First-principles data

[CCSD(T)//PBE0-D3(BJ)] gas-phase reaction VCl3(OiPr) → VCl3 + OiPr (remark: not checked against measurements; the program warned about an electronic state): DH_298 (bond dissociation enthalpy) = 365.2 kJ/mol
[r2SCAN-D4//ωB97X-D3(BJ)] dissociative electron ionisation of isolated Rh(CO)(PF3) (products: Rh(PF3), CO⁺, 2 e⁻) (remark: not checked against measurements): thermochemical onset at 0 K = 15.75 eV
[DD-PBE0 on HSE06 geometries] Si, aluminum–boron defect pair (AlSi–BSi), charge -1, spin 1/2, about C3v symmetry, nucleus: Si with 4 Si at 2.36 to 2.37 Å, 6.11 Å from the atom with the most spin, mean of 3 alike (remark: probably depends on the cell's size; the isotropic part lacks core polarization): A_iso(²⁹Si) = -2.56 MHz, ²⁹Si anisotropic hyperfine parameter b (with A∥ = a + 2b) = -2.63 MHz
[r2SCAN meta-GGA] amorphous In-Ga-Zn oxide (In:Ga:Zn = 2:2:1), O atom (bonded to 2 In and 1 Zn; 1.62 Å from the defect) at interstitial H (charge -1; as a hydroxyl; nearest metals Ga at 2.3 Å, In at 2.5 Å, In at 2.7 Å, In at 2.9 Å and Zn at 3.2 Å) (remark: such values missed their lab check; a learned potential made the glass; metals trap two of the electrons, and in HSE06 such forms are almost never as stable as charge +1): C_Q (e²qQ/h) of ¹⁷O = 4.16 MHz, quadrupolar asymmetry = 0.27